First-principles data

At the RPBE//rev-vdW-DF2 level, the reaction SiCH3* → CH3* + Si* on Ni-terminated δ-Ni2Si(100) (axes b < a < c) precovered with 13.4 Si per nm² (1.05 nm² cell) (remark: not checked against measurements; the surface itself rearranges) shows a ΔEr (each adsorbed species calculated separately) of -0.49 eV. According to rev-vdW-DF2, the reaction HCOOH* → HCO* + OH* on Rh(211) precovered with 1.7 hfac per nm² (1.78 nm² cell, hfac: hexafluoroacetylacetonate) (remark: not checked against measurements; the layer has a lower arrangement that the search missed; the search may have missed a lower arrangement of the layer) has a ΔEr (each adsorbed species calculated separately) of -0.49 eV. At the r²SCAN+rVV10//rev-vdW-DF2 level, loss of SiH3 from adsorbed SiH3CH3, giving CH3* and SiH3*, on Si-terminated Mo3Si(110) already carrying 3.7 N(CH3)2 per nm² (1.35 nm² cell) (remark: not checked against measurements; the layer rearranges into a higher form than its reference, and a lower one may exist; the search may have missed a lower arrangement of the layer) shows a ΔEr (each adsorbed species calculated separately) of 0.78 eV. At the r²SCAN+rVV10 level, the reaction Al-N + NH3 → Al-NH2 + H-N of one molecule with one Al-N bond in amorphous-phase Al3O3N (mean over 3 typical bonds) (remark: this method missed its lab check on reaction energies; a learned potential made the glass; the search is unsure in glasses with a metal; at some sites the attacked bond doesn't fully break; at some sites it includes a lasting rearrangement of the glass) shows a reaction energy ΔE referenced to the isolated molecule and the bare glass, negative if favorable of 1.80 eV. At the r²SCAN+rVV10//rev-vdW-DF2 level, Al(N(CH3)2)(CH3)* ⟶ Al(CH3)* + N(CH3)2* over the Al termination of D023-type ZrAl3(110) (remark: this method puts whole depositions too far uphill) shows a ΔEr (each adsorbed species calculated separately) of -0.15 eV. At the optB88-vdW//rev-vdW-DF2 level, the reaction Al(C2H5)(acac)* → Al(C2H5)* + acac* on Al-terminated Ni2Al3(10-11) (acac: acetylacetonate) (remark: this method puts whole depositions too far uphill) shows a ΔEr (each adsorbed species calculated separately) of 0.27 eV. At the optB88-vdW//rev-vdW-DF2 level, the reaction Ni(Me-amd)2* + H* → Ni(Me-amd)* + HMe-amd* on Ni/Si-terminated NiSi(010) (axes b < a < c) (HMe-amd: N,N'-dimethylacetamidine, Me-amd: N,N'-dimethylacetamidinate) (remark: this method puts whole depositions too far uphill; the surface itself rearranges) shows a ΔEr (each adsorbed species calculated separately) of -0.80 eV. According to HSE06-D3(BJ)//r²SCAN+rVV10, the reaction O-H* + O-Ta(NtBu)(NMe2)2* → (O)2Ta(NtBu)(NMe2)* + HNMe2 (later ligand exchange; following O-H* + Ta(NtBu)(NMe2)3 → O-Ta(NtBu)(NMe2)2* + HNMe2; the grafted Ta is bonded to one O of the surface) on amorphous SiO2 with a surface OH density of 4.1 nm⁻² (1.45 nm² cell) (remark: not checked against measurements; one patch of a glass that a learned potential made) has a ΔE (reaction, separated products, best site found) of 0.29 eV. According to RPBE//rev-vdW-DF2, the reaction CuCl* + H* → Cu* + HCl* on Al/Cu-terminated η2-CuAl(001) (axes b < c < a) (remark: this method puts whole depositions too far uphill) has a ΔEr (each adsorbed species calculated separately) of 1.82 eV. According to r²SCAN+rVV10, the etch step (*Si)(*SiH)SiBr2 → the surface without it + SiBr2(g) (SiBr2 leaving; once the site has reacted with 1 HBr) on H-terminated Si(110) (one H per surface Si atom) (1.25 nm² cell) (remark: not checked against measurements) has an energy change to the adsorbed products prior to desorption of 0.74 eV. At the optB88-vdW//rev-vdW-DF2 level, the surface reaction SiF3N(CH3)2_ads → N(CH3)2_ads + SiF3_ads at the Co/Si-terminated (110) surface of CoSi2 (remark: not checked against measurements) shows a ΔEr (each adsorbed species calculated separately) of -0.70 eV. According to HSE06-D3(BJ)//r²SCAN+rVV10 with a ωB97M-V cluster correction, the etch step (*Ge)GeCl3 → *GeCl + GeCl2(g) (GeCl2 leaving; once the site has reacted with 2 HCl) on chlorine-passivated Si0.5Ge0.5(100)-2×1 surface with a single Cl bonded to every dimer atom (at the Ge that starts bonded to Cl at 2.15, Cl at 2.15, Cl at 2.16 and Ge at 2.49 Å, whose 2.15 Å bond breaks, whose 2.49 Å bond breaks, 1.22 nm² cell) (remark: r2SCAN+rVV10 missed its lab check on desorption; includes the strain of a crowded layer; may include the relief of strain in an etched pit; one random arrangement of the alloy) has a ΔE_rxn (to separated products) of 0.48 eV and a desorption energy E_des of the volatile product of 0.52 eV. According to rev-vdW-DF2, the reaction NH3* → NH2* + H* on Al/Co-terminated CoAl(110) precovered with 6.6 AlCl per nm² (0.91 nm² cell) (remark: not checked against measurements) has a ΔEr (each adsorbed species calculated separately) of -0.18 eV. According to RPBE//rev-vdW-DF2, H2* dissociation to 2 H* on Al3Ta(110) (Al-terminated, 2.9 I/nm² precoverage) (1.4 nm² cell) (remark: not checked against measurements) has a ΔEr (each adsorbed species calculated separately) of -0.45 eV. According to RPBE//rev-vdW-DF2, bond cleavage in SiCl2SiCl3* to yield SiCl3* and SiCl2* on the Si-terminated HfSi(210) slab (bulk cell with b < c < a) (remark: not checked against measurements) has a ΔEr (each adsorbed species calculated separately) of -0.47 eV. According to rev-vdW-DF2, the reaction C2H2* → 2 CH* on Ir(100) (remark: not checked against measurements) has a ΔEr (each adsorbed species calculated separately) of -0.46 eV.